Relaxed structures from a DFT study of these cases:
- a C dangling bond (backed by three Si) with added F near the interface of SiO2 on 4H-SiC(11-20)
- a C dangling bond (backed by three Si) near the interface of SiO2 on 4H-SiC(11-20)

They can include metastable forms and reference structures, such as a clean host or a free molecule. Learned potentials proposed many of the starting structures, and made any amorphous part.

A periodic cell (C80FH3O57Si106, charge -2), relaxed in r2SCAN:
247
Lattice="10.6618 0 0 0 10.0772 0 0.455 0.5969 26.1351" pbc="T T T"
C 8.091 2.111 0.546
Si 2.826 0.201 0.634
C 2.821 2.102 0.605
C 10.104 7.264 0.586
C 6.44 9.502 0.625
Si 8.13 0.221 0.727
Si 4.554 5.191 0.744
C 4.569 7.088 0.677
Si 6.364 7.603 0.687
C 1.115 9.563 0.749
Si 1.004 2.726 0.799
Si 6.322 2.72 0.796
C 0.968 4.517 0.797
C 6.304 4.585 0.859
Si 1.207 7.716 0.863
Si 5.453 0.14 2.171
Si 0.127 0.178 2.221
Si 3.69 2.681 2.195
Si 9.02 2.77 2.162
Si 1.852 5.147 2.222
C 7.28 7.073 2.229
Si 9.082 7.671 2.151
C 3.681 9.614 2.209
C 9.03 9.602 2.213
C 0.111 2.04 2.28
C 5.454 2.024 2.283
C 3.663 4.557 2.261
Si 7.277 5.174 2.342
Si 3.713 7.706 2.256
C 8.939 4.544 2.402
C 1.974 7.04 2.355
Si 2.798 0.16 3.75
Si 8.137 0.153 3.747
C 8.124 2.028 3.745
C 6.36 9.585 3.732
C 2.79 2.049 3.757
Si 1.002 2.683 3.79
Si 6.356 2.665 3.796
C 1.016 4.555 3.834
C 6.308 4.552 3.849
Si 4.556 5.178 3.791
Si 9.887 5.167 3.762
C 4.608 7.083 3.785
C 9.922 7.085 3.76
Si 1.031 7.697 3.807
Si 6.387 7.701 3.755
C 1.03 9.592 3.769
Si 5.467 0.146 5.281
Si 0.133 0.151 5.3
C 0.126 2.04 5.34
C 5.456 2.036 5.336
Si 3.679 2.669 5.295
Si 9.01 2.676 5.286
C 3.67 4.557 5.343
Si 1.896 5.182 5.333
Si 7.245 5.176 5.334
C 7.256 7.079 5.316
Si 3.697 7.705 5.304
Si 9.032 7.7 5.287
C 3.689 9.595 5.304
C 9.02 9.59 5.306
C 9.021 4.56 5.37
C 1.92 7.082 5.352
Si 6.363 7.703 6.836
C 6.353 9.592 6.842
Si 2.798 10.226 6.835
Si 8.131 10.226 6.831
C 2.791 2.042 6.851
C 8.124 2.042 6.854
Si 1.012 2.67 6.861
Si 6.348 2.665 6.857
C 1.018 4.556 6.895
C 6.349 4.554 6.887
Si 4.575 5.183 6.855
Si 9.904 5.183 6.868
C 4.585 7.08 6.853
C 9.915 7.082 6.857
Si 1.027 7.706 6.861
C 1.021 9.596 6.86
C 5.457 2.041 8.411
C 10.786 2.045 8.421
Si 3.679 2.665 8.379
Si 9.01 2.67 8.386
C 3.688 4.554 8.409
C 9.019 4.558 8.42
Si 1.912 5.186 8.407
Si 7.245 5.185 8.4
C 1.919 7.084 8.41
C 7.25 7.082 8.391
Si 3.695 7.704 8.375
Si 9.027 7.707 8.379
C 3.685 9.593 8.389
C 9.014 9.596 8.39
Si 5.462 10.224 8.376
Si 10.791 10.229 8.388
C 2.786 2.038 9.921
C 8.118 2.044 9.94
Si 6.342 2.666 9.944
Si 4.583 5.183 9.932
Si 9.914 5.188 9.931
C 4.591 7.077 9.914
C 9.922 7.085 9.932
Si 1.032 7.709 9.933
Si 6.367 7.707 9.915
C 1.012 9.602 9.945
C 6.346 9.597 9.931
Si 2.791 10.222 9.92
Si 8.124 10.226 9.918
Si 1.011 2.67 9.954
C 1.028 4.558 9.963
C 6.358 4.556 9.953
Si 3.666 2.66 11.445
Si 3.704 7.693 11.435
C 5.442 2.047 11.499
C 10.771 2.061 11.529
Si 9.001 2.672 11.469
C 3.695 4.543 11.48
C 9.034 4.56 11.476
Si 1.928 5.19 11.487
Si 7.256 5.187 11.473
C 1.929 7.085 11.476
C 7.279 7.085 11.456
Si 9.05 7.716 11.462
C 3.677 9.584 11.47
C 9.006 9.603 11.467
Si 5.443 10.231 11.462
Si 10.782 10.239 11.48
C 2.734 2.017 12.934
C 4.648 7.018 12.917
C 8.081 2.029 13.009
C 6.377 4.552 13.037
Si 4.596 5.14 13.017
Si 9.949 5.213 12.981
C 9.953 7.096 13.017
Si 1.073 7.725 13.021
Si 6.383 7.72 12.962
C 0.998 9.601 13.025
C 6.304 9.611 13.003
Si 2.765 10.213 13
Si 8.084 10.209 12.995
Si 1.016 2.706 13.074
Si 6.327 2.669 13.05
C 1.08 4.604 13.069
Si 3.857 7.662 14.412
Si 3.565 2.577 14.456
Si 8.97 2.715 14.45
C 9.036 4.595 14.493
Si 7.285 5.282 14.508
C 7.26 7.143 14.515
Si 9.019 7.686 14.536
C 3.719 9.503 14.496
C 8.987 9.541 14.481
Si 10.697 10.199 14.524
C 5.353 2.022 14.585
C 10.714 2.019 14.602
C 3.723 4.481 14.61
Si 1.99 5.308 14.614
C 2.073 7.189 14.551
Si 5.448 10.203 14.592
H 8.495 9.917 15.386
H 2.868 2.066 15.652
O 0.958 5.04 15.846
O 4.758 7.245 15.752
O 3.058 9.459 15.826
O 5.465 2.676 15.903
O 6.438 4.986 15.876
Si 10.012 5.299 15.927
O 9.7 6.91 15.867
O 6.198 9.448 15.852
O 0.56 9.45 15.88
O 8.436 2.329 15.972
O 0.324 2.415 16.014
Si 4.987 4.27 16.011
Si 6.296 7.799 15.988
Si 1.781 8.387 15.979
Si 9.665 2.794 16.955
O 9.59 4.416 17.232
O 4.364 4.621 17.445
O 6.942 7.463 17.442
O 1.65 7.59 17.369
O 9.644 2.058 18.353
Si 7.17 8.124 18.924
O 8.593 8.916 18.933
Si 4.545 4.34 19.022
Si 1.716 7.843 18.967
O 5.856 9.048 19.134
O 3.28 8.155 19.207
O 0.603 8.972 19.313
O 3.934 2.907 19.351
O 6.111 4.353 19.392
O 3.823 0.448 19.666
Si 9.301 2.146 19.932
O 3.756 5.44 19.874
O 1.404 6.549 19.893
Si 4.422 9.071 19.876
Si 9.81 9.248 19.979
O 7.753 2.491 20.173
O 7.235 7.102 20.161
Si 3.304 1.796 20.311
O 1.702 1.964 20.284
O 9.662 0.69 20.477
O 10.183 3.246 20.702
Si 6.864 3.73 20.692
Si 2.481 5.749 20.825
Si 0.991 2.992 21.323
O 1.783 4.403 21.348
O 9.688 8.411 21.333
O 7.756 4.891 21.35
O 4.606 8.659 21.418
Si 7.215 6.383 21.623
O 5.788 3.281 21.777
O 3.696 1.853 21.867
O 3.051 6.63 22.058
O 5.688 6.39 22.167
Si 4.441 7.394 22.422
Si 4.989 2.263 22.742
O 8.156 7.044 22.749
O 0.969 2.326 22.792
Si 8.995 8.428 22.798
O 5.88 0.961 23.009
O 7.949 9.62 23.075
Si 7.187 0.69 23.937
O 8.053 2.06 23.933
O 4.479 7.953 23.921
O 10.189 8.508 23.866
O 10.015 3.773 24.043
O 4.556 2.956 24.103
Si 0.849 3.169 24.187
O 2.251 3.993 24.266
O 7.577 4.573 24.471
F 0.649 6.247 24.569
Si 8.636 3.32 24.794
Si 3.601 3.729 25.17
Si 4.021 8.403 25.405
Si 10.37 9.112 25.354
O 6.497 10.437 25.385
O 4.343 5.136 25.521
O 7.469 7.4 25.488
O 3.934 10.044 25.502
O 1.026 10.083 25.502
O 9.168 10.191 25.502
Si 7.769 5.772 25.588
O 0.749 2.52 25.661
O 2.529 7.839 25.683
H 6.004 2.856 25.779
O 9.333 5.551 25.832
Si 10.84 6.097 26.106

A periodic cell (C80FH3O57Si106, charge -1, net moment 1 μB), relaxed in r2SCAN:
247
Lattice="10.6618 0 0 0 10.0772 0 0.455 0.5969 26.1351" pbc="T T T"
C 8.084 2.11 0.544
Si 2.823 0.192 0.635
C 2.808 2.106 0.605
C 10.094 7.278 0.592
C 6.435 9.505 0.618
Si 8.124 0.219 0.721
Si 4.543 5.197 0.745
C 4.562 7.088 0.676
Si 6.355 7.609 0.674
C 1.112 9.559 0.749
Si 0.985 2.671 0.801
Si 6.313 2.718 0.791
C 6.291 4.584 0.846
C 0.837 4.501 0.894
Si 1.203 7.717 0.866
Si 5.453 0.139 2.169
Si 0.129 0.161 2.229
Si 3.684 2.677 2.2
Si 9.022 2.724 2.155
C 7.286 7.075 2.213
Si 9.078 7.693 2.156
C 3.68 9.616 2.207
C 9.027 9.61 2.212
C 0.111 2.024 2.289
C 5.448 2.026 2.277
C 3.652 4.557 2.257
Si 1.857 5.163 2.272
Si 7.27 5.185 2.311
Si 3.715 7.71 2.256
C 8.971 4.52 2.396
C 1.972 7.042 2.359
C 8.125 2.034 3.739
C 6.362 9.586 3.727
Si 2.802 0.158 3.754
Si 8.137 0.152 3.75
C 2.79 2.048 3.756
Si 1.006 2.672 3.803
Si 6.354 2.662 3.792
C 1.023 4.549 3.848
C 6.332 4.553 3.828
Si 4.565 5.183 3.788
Si 9.912 5.176 3.784
C 4.613 7.085 3.779
C 9.924 7.085 3.754
Si 1.035 7.701 3.817
Si 6.391 7.703 3.753
C 1.032 9.59 3.771
Si 0.136 0.149 5.308
Si 5.47 0.146 5.284
C 0.127 2.039 5.341
C 5.462 2.038 5.329
Si 3.684 2.668 5.3
Si 9.014 2.673 5.291
C 3.686 4.557 5.336
Si 1.911 5.184 5.349
Si 7.248 5.181 5.335
C 7.258 7.08 5.31
Si 3.703 7.706 5.309
Si 9.033 7.703 5.292
C 3.693 9.595 5.301
C 9.021 9.593 5.302
C 9.023 4.561 5.355
C 1.926 7.081 5.351
C 2.796 2.044 6.848
C 8.129 2.044 6.849
C 4.59 7.082 6.85
Si 6.366 7.706 6.839
C 6.356 9.594 6.838
Si 2.802 10.227 6.84
Si 8.134 10.227 6.836
Si 1.018 2.669 6.869
Si 6.352 2.666 6.859
C 1.025 4.556 6.892
C 6.356 4.555 6.879
Si 4.583 5.186 6.859
Si 9.911 5.186 6.868
C 9.918 7.084 6.851
Si 1.032 7.707 6.867
C 1.024 9.597 6.858
C 5.462 2.043 8.406
C 10.79 2.046 8.419
Si 3.683 2.667 8.382
Si 9.015 2.671 8.39
C 3.694 4.556 8.405
C 9.024 4.559 8.411
Si 1.918 5.188 8.413
Si 7.25 5.188 8.401
C 1.923 7.085 8.408
C 7.254 7.084 8.387
Si 3.7 7.706 8.379
Si 9.03 7.709 8.382
C 3.689 9.594 8.387
C 9.018 9.598 8.387
Si 5.466 10.226 8.379
Si 10.795 10.23 8.394
C 2.791 2.04 9.918
C 8.123 2.047 9.937
Si 6.347 2.668 9.945
C 6.363 4.558 9.948
Si 4.588 5.185 9.935
Si 9.919 5.19 9.932
C 4.595 7.08 9.911
C 9.926 7.086 9.928
Si 1.036 7.712 9.937
Si 6.37 7.709 9.917
C 1.016 9.604 9.943
C 6.35 9.599 9.928
Si 2.795 10.224 9.923
Si 8.127 10.228 9.921
Si 1.016 2.672 9.958
C 1.033 4.559 9.96
Si 3.671 2.662 11.446
Si 3.708 7.696 11.437
C 5.447 2.049 11.496
C 10.776 2.063 11.527
Si 9.005 2.674 11.471
C 3.7 4.545 11.476
C 9.038 4.562 11.471
Si 1.933 5.193 11.489
Si 7.26 5.19 11.473
C 1.932 7.087 11.473
C 7.283 7.088 11.453
Si 9.054 7.718 11.464
C 3.681 9.586 11.468
C 9.01 9.605 11.465
Si 5.447 10.234 11.463
Si 10.786 10.241 11.483
C 2.739 2.019 12.931
C 4.652 7.02 12.914
C 8.086 2.032 13.007
C 6.381 4.555 13.034
Si 4.6 5.143 13.017
Si 9.953 5.216 12.981
C 9.956 7.099 13.014
Si 1.076 7.728 13.022
Si 6.387 7.723 12.963
C 1.002 9.604 13.024
C 6.308 9.614 13.001
Si 2.768 10.216 13.001
Si 8.087 10.212 12.996
Si 1.021 2.709 13.075
Si 6.333 2.672 13.051
C 1.084 4.606 13.066
Si 3.86 7.664 14.412
Si 3.569 2.579 14.455
Si 8.975 2.717 14.452
C 9.04 4.598 14.491
Si 7.289 5.285 14.509
C 7.264 7.145 14.514
C 2.077 7.191 14.548
Si 9.023 7.689 14.537
C 3.723 9.505 14.495
C 8.99 9.544 14.48
Si 10.7 10.202 14.525
C 5.357 2.025 14.583
C 10.719 2.022 14.602
C 3.727 4.483 14.607
Si 1.994 5.31 14.614
Si 5.451 10.206 14.593
H 8.498 9.92 15.384
H 2.87 2.067 15.65
O 4.761 7.245 15.749
O 0.962 5.041 15.844
O 3.062 9.461 15.824
O 5.468 2.678 15.9
O 6.44 4.989 15.874
Si 10.017 5.302 15.927
O 9.705 6.913 15.864
O 6.202 9.45 15.851
O 0.564 9.453 15.88
O 8.443 2.331 15.973
O 0.331 2.418 16.012
Si 4.99 4.273 16.009
Si 6.298 7.802 15.987
Si 1.785 8.39 15.978
Si 9.672 2.798 16.955
O 9.595 4.418 17.231
O 4.362 4.623 17.441
O 6.941 7.467 17.443
O 1.654 7.591 17.367
O 9.658 2.064 18.356
Si 7.169 8.133 18.921
O 8.596 8.917 18.935
Si 4.544 4.33 19.014
Si 1.72 7.835 18.964
O 5.856 9.059 19.135
O 3.289 8.125 19.214
O 3.949 2.887 19.335
O 0.613 8.968 19.319
O 6.11 4.352 19.386
O 3.785 10.504 19.661
Si 9.304 2.143 19.93
O 3.751 5.413 19.884
O 1.4 6.539 19.887
Si 4.419 9.063 19.87
Si 9.816 9.247 19.975
O 7.755 2.486 20.169
O 7.228 7.112 20.163
Si 3.297 1.789 20.293
O 1.697 1.981 20.282
O 9.669 0.689 20.479
O 10.173 3.244 20.721
Si 6.868 3.728 20.679
Si 2.476 5.747 20.822
Si 0.987 3.002 21.324
O 7.755 4.89 21.345
O 9.691 8.412 21.334
O 1.773 4.413 21.377
O 4.611 8.662 21.417
Si 7.211 6.382 21.615
O 5.798 3.278 21.775
O 3.694 1.849 21.852
O 3.048 6.631 22.054
O 5.688 6.387 22.176
Si 4.439 7.393 22.411
Si 4.988 2.258 22.716
O 8.155 7.035 22.75
O 0.975 2.338 22.803
Si 8.992 8.419 22.789
O 5.87 0.956 23.009
O 7.949 9.612 23.084
Si 7.178 0.684 23.927
O 8.05 2.053 23.929
O 4.467 7.943 23.92
O 10.18 8.487 23.873
O 4.542 2.956 24.081
O 10.008 3.79 24.067
Si 0.835 3.168 24.192
O 2.22 4.015 24.338
O 7.564 4.568 24.458
F 0.657 6.225 24.608
Si 8.621 3.314 24.782
Si 3.609 3.709 25.159
Si 10.367 9.116 25.344
Si 4.012 8.393 25.396
O 6.491 10.446 25.383
O 4.297 5.135 25.544
O 7.44 7.405 25.468
O 3.919 10.034 25.501
O 1.034 10.071 25.499
O 9.173 10.199 25.499
Si 7.728 5.778 25.559
O 0.725 2.497 25.662
O 2.524 7.811 25.698
H 5.999 2.859 25.767
O 9.286 5.572 25.861
Si 10.779 6.13 26.113

A periodic cell (C80FH3O57Si106), relaxed in r2SCAN:
247
Lattice="10.6618 0 0 0 10.0772 0 0.455 0.5969 26.1351" pbc="T T T"
C 8.107 2.122 0.523
Si 2.806 0.174 0.623
C 2.822 2.087 0.586
C 4.554 7.09 0.649
C 6.416 9.528 0.605
Si 8.117 0.219 0.707
Si 4.564 5.192 0.693
C 10.054 7.228 0.742
Si 6.344 7.631 0.656
Si 1.009 2.598 0.758
Si 6.332 2.731 0.767
C 0.864 4.511 0.784
C 6.331 4.603 0.811
Si 9.861 5.367 0.816
C 1.079 9.543 0.762
Si 1.181 7.701 0.876
Si 9.01 2.735 2.139
Si 0.119 0.182 2.23
Si 5.443 0.159 2.154
Si 3.692 2.679 2.181
C 3.679 4.564 2.224
C 7.267 7.117 2.218
Si 3.719 7.72 2.24
Si 9.045 7.782 2.233
C 3.67 9.624 2.195
C 9.009 9.667 2.227
C 5.457 2.048 2.256
C 0.111 2.067 2.267
C 8.998 4.625 2.289
Si 1.912 5.175 2.286
Si 7.227 5.233 2.31
C 1.98 7.042 2.357
Si 2.797 0.174 3.747
C 2.789 2.068 3.738
C 8.126 2.094 3.722
C 6.351 9.624 3.721
Si 8.121 0.202 3.758
Si 1.008 2.687 3.794
Si 6.342 2.689 3.783
C 1.005 4.569 3.808
C 6.335 4.579 3.814
Si 4.567 5.208 3.776
Si 9.898 5.222 3.811
C 4.606 7.107 3.771
C 9.911 7.123 3.783
Si 1.032 7.726 3.817
Si 6.374 7.74 3.762
C 1.023 9.616 3.765
Si 0.128 0.174 5.31
Si 5.459 0.173 5.284
C 0.123 2.066 5.325
C 5.457 2.066 5.316
Si 3.678 2.689 5.292
Si 9.01 2.699 5.293
C 3.678 4.58 5.313
C 9.011 4.586 5.334
Si 1.905 5.21 5.335
Si 7.233 5.215 5.336
C 1.916 7.105 5.343
C 7.247 7.111 5.308
Si 3.694 7.73 5.306
Si 9.018 7.741 5.317
C 3.683 9.619 5.292
C 9.008 9.632 5.3
Si 2.794 0.172 6.838
Si 8.122 0.178 6.842
C 2.79 2.067 6.834
C 8.12 2.072 6.838
C 4.578 7.106 6.842
Si 6.353 7.733 6.844
C 6.346 9.621 6.832
Si 1.012 2.691 6.864
Si 6.343 2.692 6.856
C 1.016 4.58 6.869
C 6.346 4.581 6.867
Si 4.571 5.211 6.853
Si 9.903 5.215 6.865
C 9.908 7.112 6.855
Si 1.023 7.732 6.868
C 1.015 9.621 6.851
C 5.453 2.067 8.396
C 10.783 2.07 8.407
Si 3.675 2.689 8.378
Si 9.007 2.694 8.387
C 3.683 4.578 8.392
C 9.015 4.583 8.396
Si 1.909 5.211 8.405
Si 7.239 5.213 8.399
C 1.913 7.107 8.4
C 7.243 7.108 8.382
Si 3.689 7.729 8.379
Si 9.019 7.734 8.391
C 3.679 9.617 8.379
C 9.008 9.623 8.383
Si 5.455 10.25 8.38
Si 10.785 10.253 8.394
C 2.782 2.062 9.908
C 8.114 2.069 9.926
Si 6.338 2.69 9.942
C 1.023 4.581 9.946
C 6.353 4.579 9.939
Si 4.577 5.207 9.931
Si 9.909 5.213 9.928
C 4.584 7.101 9.905
C 9.915 7.108 9.925
Si 1.026 7.733 9.936
Si 6.359 7.731 9.919
C 1.007 9.625 9.936
C 6.34 9.621 9.922
Si 2.786 10.246 9.922
Si 8.117 10.251 9.922
Si 1.008 2.693 9.954
Si 3.662 2.682 11.442
C 7.272 7.107 11.449
Si 3.697 7.715 11.436
C 5.438 2.069 11.487
C 10.767 2.083 11.515
Si 8.997 2.694 11.466
C 3.689 4.565 11.468
C 9.028 4.582 11.462
Si 1.923 5.213 11.484
Si 7.25 5.21 11.472
C 1.922 7.107 11.466
Si 9.043 7.738 11.466
C 3.671 9.606 11.462
C 9 9.625 11.46
Si 5.436 10.254 11.462
Si 10.776 10.261 11.481
C 2.73 2.037 12.922
C 4.641 7.038 12.909
C 8.077 2.049 12.997
Si 6.324 2.69 13.046
C 6.371 4.573 13.028
Si 4.59 5.161 13.015
Si 9.942 5.234 12.979
C 9.946 7.116 13.011
Si 1.066 7.745 13.02
Si 6.376 7.741 12.963
C 0.992 9.621 13.018
C 6.298 9.632 12.996
Si 2.758 10.234 12.999
Si 8.077 10.229 12.995
Si 1.012 2.727 13.069
C 1.074 4.624 13.057
Si 3.56 2.595 14.449
Si 8.966 2.733 14.444
Si 3.85 7.681 14.41
C 9.028 4.612 14.487
Si 7.277 5.301 14.509
C 2.067 7.207 14.542
C 7.254 7.162 14.511
Si 9.013 7.703 14.539
C 3.713 9.523 14.492
C 8.98 9.559 14.476
Si 10.691 10.217 14.522
C 5.349 2.041 14.575
C 10.711 2.037 14.59
C 3.716 4.499 14.602
Si 1.983 5.327 14.611
Si 5.442 10.222 14.591
H 8.489 9.937 15.381
H 2.86 2.079 15.641
O 4.751 7.262 15.747
O 0.951 5.054 15.839
O 3.052 9.477 15.82
O 6.192 9.466 15.847
O 5.461 2.693 15.89
O 6.425 5.007 15.873
Si 10.006 5.311 15.928
O 9.692 6.922 15.864
O 0.553 9.465 15.875
O 8.435 2.337 15.961
O 0.326 2.432 15.997
Si 4.977 4.284 16.006
Si 6.288 7.819 15.986
Si 1.776 8.405 15.975
Si 9.667 2.797 16.944
O 9.588 4.416 17.229
O 4.344 4.608 17.445
O 6.936 7.484 17.441
O 1.653 7.598 17.36
O 9.659 2.032 18.329
Si 7.168 8.125 18.927
Si 4.554 4.265 19.003
Si 1.741 7.788 18.96
O 8.619 8.864 18.976
O 5.864 9.069 19.148
O 3.327 8.017 19.208
O 4.06 2.774 19.295
O 6.121 4.351 19.367
O 0.647 8.925 19.356
O 3.687 10.41 19.661
Si 9.301 2.1 19.9
O 3.717 5.272 19.923
O 1.403 6.481 19.864
Si 4.414 9.012 19.86
Si 9.847 9.204 20.003
O 7.751 2.447 20.138
O 1.73 2.029 20.231
O 7.194 7.091 20.163
Si 3.315 1.744 20.264
O 9.685 0.657 20.471
Si 6.88 3.7 20.644
O 10.158 3.213 20.688
Si 2.452 5.693 20.829
Si 0.967 2.977 21.294
O 7.757 4.861 21.328
O 1.703 4.408 21.444
O 9.749 8.386 21.385
O 4.616 8.623 21.412
Si 7.189 6.343 21.6
O 5.814 3.246 21.746
O 3.721 1.797 21.828
O 3.034 6.598 22.047
O 5.674 6.341 22.186
Si 4.428 7.357 22.398
O 0.93 2.239 22.746
Si 5.033 2.194 22.669
O 8.131 6.992 22.743
Si 9.014 8.342 22.816
O 5.942 0.902 22.944
O 8.026 9.575 23.122
Si 7.218 0.656 23.907
O 8.098 2.026 23.926
O 4.447 7.922 23.909
O 10.155 8.275 23.969
O 4.646 2.858 24.076
Si 0.865 3.068 24.135
O 10.068 3.775 24.059
O 2.304 3.82 24.235
O 7.601 4.559 24.429
Si 8.661 3.308 24.742
Si 3.679 3.622 25.104
Si 4.001 8.414 25.37
Si 10.304 8.981 25.406
O 6.492 10.465 25.362
O 4.355 5.057 25.509
Si 7.758 5.796 25.497
O 7.447 7.422 25.46
O 0.95 9.98 25.543
O 3.92 10.056 25.479
O 9.141 10.107 25.524
O 0.748 2.43 25.629
H 6.029 2.869 25.744
F 1.785 5.656 25.686
O 9.366 5.658 25.686
O 2.502 7.893 25.686

A periodic cell (C80FH3O57Si106), relaxed in r2SCAN:
247
Lattice="10.6618 0 0 0 10.0772 0 0.455 0.5969 26.1351" pbc="T T T"
C 8.073 2.11 0.544
Si 2.812 0.191 0.637
C 2.775 2.123 0.613
C 10.081 7.302 0.59
C 6.427 9.508 0.614
Si 8.116 0.216 0.717
Si 4.529 5.204 0.742
C 4.553 7.091 0.675
Si 6.343 7.615 0.661
C 1.106 9.558 0.749
Si 0.938 2.634 0.813
Si 6.3 2.715 0.784
C 6.28 4.584 0.831
Si 1.198 7.72 0.866
C 0.604 4.494 1.03
Si 0.132 0.139 2.239
Si 5.45 0.138 2.167
Si 3.67 2.675 2.204
Si 9.027 2.662 2.155
C 3.628 4.557 2.245
C 7.297 7.073 2.193
Si 9.076 7.711 2.157
C 3.676 9.619 2.204
C 9.024 9.614 2.212
C 0.108 1.995 2.311
C 5.437 2.028 2.269
Si 1.837 5.175 2.314
Si 7.297 5.195 2.259
Si 3.714 7.713 2.253
C 9.086 4.487 2.355
C 1.964 7.042 2.359
C 8.125 2.039 3.735
C 9.927 7.082 3.747
Si 6.396 7.701 3.748
C 6.364 9.585 3.718
Si 8.137 0.148 3.753
Si 2.806 0.154 3.76
C 2.79 2.045 3.759
Si 1.011 2.656 3.823
Si 6.353 2.658 3.785
C 6.375 4.551 3.791
Si 4.577 5.188 3.773
Si 9.95 5.182 3.818
C 4.618 7.085 3.77
Si 1.04 7.702 3.827
C 1.036 9.584 3.776
C 1.035 4.538 3.874
Si 0.14 0.144 5.318
Si 5.476 0.143 5.285
C 0.13 2.035 5.347
C 5.47 2.038 5.321
Si 3.693 2.664 5.304
Si 9.018 2.666 5.298
C 3.712 4.555 5.325
C 9.026 4.556 5.34
Si 7.254 5.185 5.33
C 7.262 7.08 5.301
Si 3.712 7.706 5.312
Si 9.035 7.704 5.296
C 3.699 9.594 5.298
C 9.024 9.593 5.299
Si 1.937 5.183 5.367
C 1.935 7.078 5.351
C 2.804 2.043 6.845
C 8.135 2.043 6.846
C 4.597 7.081 6.846
C 9.925 7.084 6.844
Si 6.372 7.706 6.841
C 6.362 9.594 6.833
Si 2.809 10.225 6.845
Si 8.138 10.225 6.842
Si 1.026 2.666 6.879
Si 6.359 2.665 6.86
C 1.037 4.554 6.891
C 6.367 4.555 6.868
Si 4.596 5.186 6.862
Si 9.923 5.188 6.87
Si 1.041 7.707 6.873
C 1.031 9.595 6.858
C 5.47 2.044 8.401
C 10.798 2.045 8.42
Si 3.692 2.666 8.386
Si 9.023 2.669 8.394
C 3.703 4.556 8.399
C 9.034 4.558 8.401
Si 1.928 5.188 8.42
Si 7.259 5.188 8.4
C 1.93 7.084 8.407
C 7.261 7.084 8.381
Si 3.707 7.705 8.383
Si 9.036 7.709 8.386
C 3.695 9.594 8.385
C 9.025 9.598 8.384
Si 5.472 10.226 8.382
Si 10.802 10.229 8.4
C 2.798 2.04 9.916
C 8.13 2.047 9.934
Si 6.355 2.668 9.947
C 6.372 4.558 9.941
Si 4.596 5.186 9.937
Si 9.928 5.191 9.933
C 4.602 7.08 9.909
C 9.932 7.086 9.924
Si 1.042 7.712 9.941
Si 6.377 7.709 9.92
C 1.023 9.603 9.942
C 6.356 9.599 9.925
Si 2.802 10.224 9.927
Si 8.134 10.228 9.925
Si 1.024 2.671 9.965
C 1.04 4.559 9.958
Si 3.678 2.663 11.449
Si 3.714 7.696 11.44
C 5.455 2.05 11.493
C 10.783 2.064 11.527
Si 9.013 2.675 11.473
C 3.707 4.546 11.474
C 9.045 4.563 11.466
Si 1.94 5.193 11.493
Si 7.267 5.19 11.474
C 1.939 7.087 11.472
C 7.289 7.088 11.45
Si 9.06 7.719 11.466
C 3.688 9.586 11.467
C 9.017 9.605 11.463
Si 5.453 10.235 11.466
Si 10.793 10.241 11.487
C 2.746 2.02 12.93
C 4.658 7.021 12.913
C 8.094 2.033 13.006
C 6.388 4.556 13.031
Si 4.607 5.144 13.019
Si 9.96 5.216 12.982
C 9.962 7.099 13.012
Si 1.082 7.728 13.025
Si 6.393 7.723 12.965
C 1.008 9.605 13.024
C 6.314 9.615 13
Si 2.774 10.217 13.004
Si 8.093 10.212 12.998
Si 1.028 2.71 13.08
Si 6.34 2.673 13.053
C 1.091 4.607 13.065
Si 3.865 7.665 14.413
Si 3.576 2.58 14.457
Si 8.981 2.718 14.455
C 9.046 4.598 14.49
Si 7.296 5.286 14.509
C 7.27 7.146 14.513
C 2.082 7.191 14.548
Si 9.029 7.69 14.538
C 3.729 9.506 14.496
C 8.997 9.544 14.48
Si 10.706 10.204 14.529
C 5.364 2.026 14.584
C 10.725 2.023 14.606
C 3.733 4.484 14.606
Si 2.001 5.311 14.617
Si 5.457 10.207 14.596
H 8.503 9.92 15.384
H 2.873 2.067 15.649
O 4.766 7.244 15.748
O 0.968 5.04 15.844
O 3.068 9.46 15.824
O 5.472 2.679 15.9
O 6.446 4.989 15.873
Si 10.023 5.303 15.928
O 9.712 6.914 15.863
O 6.208 9.45 15.851
O 0.569 9.452 15.881
O 8.445 2.332 15.974
O 0.333 2.417 16.018
Si 4.995 4.274 16.009
Si 6.302 7.802 15.987
Si 1.79 8.39 15.979
Si 9.673 2.8 16.959
O 9.597 4.421 17.231
O 4.365 4.624 17.441
O 6.94 7.468 17.446
O 1.658 7.59 17.366
O 9.651 2.074 18.365
Si 7.164 8.138 18.92
O 8.593 8.92 18.939
Si 4.54 4.319 19.01
Si 1.718 7.825 18.963
O 5.851 9.065 19.137
O 3.29 8.098 19.225
O 3.953 2.87 19.323
O 0.615 8.962 19.324
O 6.104 4.346 19.394
O 3.749 10.487 19.655
Si 9.297 2.142 19.937
O 3.741 5.388 19.894
O 1.391 6.528 19.884
Si 4.41 9.058 19.865
Si 9.817 9.248 19.972
O 7.747 2.475 20.191
O 7.221 7.118 20.168
Si 3.283 1.782 20.278
O 1.686 1.996 20.285
O 9.673 0.688 20.484
O 10.158 3.243 20.744
Si 6.862 3.724 20.685
Si 2.468 5.744 20.822
Si 0.978 3.011 21.328
O 9.688 8.412 21.336
O 1.76 4.422 21.406
O 7.747 4.889 21.351
O 4.61 8.669 21.419
Si 7.204 6.381 21.61
O 3.684 1.842 21.839
O 5.793 3.284 21.792
O 3.042 6.634 22.053
O 5.685 6.391 22.186
Si 4.434 7.397 22.401
Si 4.969 2.256 22.705
O 0.974 2.352 22.819
O 8.15 7.027 22.755
Si 8.983 8.414 22.781
O 5.851 0.957 23.018
O 7.942 9.606 23.092
Si 7.163 0.68 23.917
O 8.044 2.046 23.925
O 4.453 7.942 23.919
O 10.167 8.473 23.88
O 4.499 2.949 24.074
O 9.992 3.814 24.091
Si 0.811 3.173 24.2
O 2.174 4.046 24.409
O 7.542 4.561 24.442
F 0.676 6.211 24.638
Si 8.6 3.309 24.769
Si 3.593 3.708 25.158
Si 10.361 9.133 25.331
O 7.395 7.413 25.441
Si 4.001 8.393 25.388
O 6.482 10.455 25.384
Si 7.675 5.788 25.518
O 3.904 10.034 25.503
O 1.038 10.07 25.497
O 9.173 10.214 25.494
O 4.272 5.136 25.551
O 0.69 2.482 25.668
O 2.517 7.793 25.709
H 5.993 2.862 25.754
O 9.229 5.613 25.871
Si 10.709 6.179 26.096
